crystal, case, method, remark, "avg. reaction energy, zero to current coverage [eV]"
"initially bare AlN(10-10), after replacing 6.5 N per nm² by 3 F each", "reaction N(surface) + 3/2 F2(g) → 3 F(surface) + 1/2 N2(g), 0.93 nm² surface cell", RPBE//r2SCAN+rVV10, "not checked against measurements; a rebuilt layer, which a real surface needn't reach", -11.58